| Formula | Symmetry | Case | Theory | Remark | Isotropic ¹⁷⁷Hf hyperfine coupling a [MHz] | Axial ¹⁷⁷Hf hyperfine coupling b (A∥ = a + 2b) [MHz] |
|---|---|---|---|---|---|---|
| HfO2 | Pca21 | La on Hf's site next to Ta on Hf's site, charge -1, spin 1/2, about C1 symmetry, nucleus: Hf with 7 O at 2.03 to 2.27 Å, 3.43 Å from the atom with the most spin | PBEsol on HSE06 geometries | hardly checked against measurements for such a metal; the electron may be partly the host's own; the isotropic part lacks core polarization | 7.28 | 0.22 |